DFT results

Within the Bethe-Salpeter equation for an X-ray absorption spectrum (on r2SCAN's bands), PtLa$_2$O$_4$ in #64 (remark: at one of O's 2 sites) is found to have a BSE-calculated cross-section σ at the first peak of the oxygen K-edge NEXAFS spectrum of 1.50 Mb.